Simulation summary

When the reaction H2O* → OH* + H* on Ru(10-15) precovered with 1.2 DMBD per nm² (1.69 nm² cell, dmbd: 2,3-dimethylbutadiene) is calculated with r²SCAN+rVV10//rev-vdW-DF2 (remark: the same calculation in rev-vdW-DF2 missed its lab check on clean surfaces' barriers; any barrier to entering the layer is left out), the ETS relative to the gas-phase reactant is -0.46 eV.
When the reaction Co(acac)3* → Co(CH3C(O)CHC(CH2)O)(acac)2* + H* on Si-terminated CoSi2(111) precovered with 5.4 Cl per nm² (1.49 nm² cell, acac: acetylacetonate) is calculated with r²SCAN+rVV10//rev-vdW-DF2 (remark: the same calculation in rev-vdW-DF2 missed its lab check on clean surfaces' barriers; any barrier to entering the layer is left out), the ETS relative to the gas-phase reactant is -0.17 eV.
When the reaction TiCpCl3* → Ti(cyclo[CCHCHCHCH])Cl3* + H* on Si-terminated C54-TiSi2(111) precovered with 17.6 Ti per nm² (surface cell area 1.36 nm²) is calculated with rev-vdW-DF2 (remark: this method missed its lab check on clean surfaces' barriers; only an estimate, as no saddle converged; further bonds break past the saddle), the ETS relative to the gas-phase reactant is -4.07 eV.
We ran RPBE//rev-vdW-DF2 on SiH(CH3)3* → Si(CH3)3* + H* on Cp-precovered Mo(110) (2.3 Cp/nm²) (surface cell area 1.75 nm²) (remark: any barrier to entering the layer is left out) and found that its ETS relative to the gas-phase reactant is 0.85 eV.
We ran rev-vdW-DF2 on IrCl3(a) → IrCl2(a) + Cl(a) on the Ir(111) surface with a preadsorbed zinc density of 15.5 atoms/nm² (surface cell area 1.03 nm²) (remark: this method missed its lab check on clean surfaces' barriers) and found that its ETS relative to the gas-phase reactant is -3.61 eV and its ΔΔE_TS (covered − clean, each vs. gas phase) is 0.73 eV.
When the reaction Rh(C2H4)2(acac)* → Rh(C2H4)2* + acac* on Rh(111) precovered with 10.2 O per nm² (1.57 nm² cell, acac: acetylacetonate) is calculated with r²SCAN+rVV10//rev-vdW-DF2 (remark: the same calculation in rev-vdW-DF2 missed its lab check on clean surfaces' barriers; the energy of spin polarization is rev-vdW-DF2's; the slab's lower magnetic state isn't used), the ETS relative to the gas-phase reactant is 0.07 eV.
When Si2Cl6(ads) → SiCl2SiCl3(ads) + Cl(ads) on Mo3Si(110) (Si termination, Br precoverage 5.9 nm⁻²) (surface cell area 1.35 nm²) is calculated with RPBE//rev-vdW-DF2 (remark: DFT didn't follow the whole path), the ETS relative to the gas-phase reactant is 2.63 eV.
We ran optB88-vdW//rev-vdW-DF2 on the reaction Ni(CH2CHCH2)(Cp)* → Ni(cyclo[CCHCHCHCH])(CH2CHCH2)* + H* on Ni/Si-terminated NiSi(111) precovered with 2.6 N(CH3)2 per nm² (surface cell area 1.16 nm²) (remark: the same calculation in rev-vdW-DF2 missed its lab check on clean surfaces' barriers; the barrier may be too high, as the path starts above the reactants' lowest state; the layer rearranges into a higher form than its reference, and a lower one may exist; any barrier to entering the layer is left out) and found that its ETS relative to the gas-phase reactant is -0.22 eV.
When the reaction Cu(hfac)(cod)* → Cu(cyclo[CCH2CH2CHCHCH2CH2CH])(hfac)* + H* on Al-terminated θ-CuAl2(001) precovered with 21.9 Cu per nm² (1.83 nm² cell, cod: 1,5-cyclooctadiene, hfac: hexafluoroacetylacetonate) is calculated with RPBE//rev-vdW-DF2 (remark: the surface itself rearranges; counts from the reactant's rearranged layer; the layer is metastable), the ETS relative to the gas-phase reactant is 1.25 eV.
When transfer of a N(CH3)2 ligand from adsorbed Al(N(CH3)2)2(EtCp) to the Al/Ru-terminated RuAl(110) surface, leaving Al(N(CH3)2)(EtCp)* is calculated with optB88-vdW//rev-vdW-DF2 (remark: the same calculation in rev-vdW-DF2 missed its lab check), the ETS relative to the gas-phase reactant is -2.75 eV.
We ran RPBE//rev-vdW-DF2 on the reaction Co(acac)2* → Co(acac)* + acac* on Co/Si-terminated CoSi(100) precovered with 3.8 I per nm² (1.56 nm² cell, acac: acetylacetonate) (remark: the surface itself rearranges; the search may have missed a lower arrangement of the layer; a lower path may have been missed; only an estimate, as no saddle converged) and found that its ETS relative to the gas-phase reactant is 1.40 eV.
We ran rev-vdW-DF2 on the reaction HCl* → Cl* + H* on Si-terminated MnP-type RhSi(011) (axes b < a < c) precovered with 15.2 F per nm² (surface cell area 1.58 nm²) (remark: this method missed its lab check on clean surfaces' barriers; the layer has a lower arrangement that the search missed; the surface itself rearranges; the layer rearranges into a lower form than its reference; may include a further rebuilding of the surface; the layer is metastable; only an estimate, as no saddle converged; a reactant or product has no intact minimum) and found that its ETS relative to the gas-phase reactant is 0.12 eV and its ΔΔE_TS (covered − clean, each vs. gas phase) is 0.36 eV.
When the reaction CO2* → CO* + O* on Ru/Si-terminated CsCl-type RuSi(110) precovered with 6.2 CO per nm² (surface cell area 0.97 nm²) is calculated with RPBE//rev-vdW-DF2 (remark: any barrier to entering the layer is left out), the ETS relative to the gas-phase reactant is 1.08 eV.
We ran r²SCAN+rVV10//rev-vdW-DF2 on the reaction MoH2Cp2* → MoH2(cyclo[CCHCHCHCH])(Cp)* + H* on Si-terminated tetragonal MoSi2(112) precovered with 4.8 I per nm² (surface cell area 1.65 nm²) (remark: the same calculation in rev-vdW-DF2 missed its lab check on clean surfaces' barriers; the surface itself rearranges; the layer rearranges into a higher form than its reference, and a lower one may exist; any barrier to entering the layer is left out) and found that its ETS relative to the gas-phase reactant is -0.15 eV.